Computed values

1. InGaAl2Se6 [R3]: SevenNet-l3i5 (machine-learned potential) Hill shear modulus 10.70 GPa, Young's modulus (Voigt–Reuss–Hill average) 30.18 GPa, elastic modulus C11 93.35 GPa, elastic modulus C12 59.21 GPa, elastic modulus C13 30.46 GPa, elastic modulus C33 85.01 GPa
2. GeIr3Si2Ti3 [P-6]: r²SCAN (remark: doubtful: it includes the strain energy of another functional's geometry) formation energy per atom -0.97 eV per atom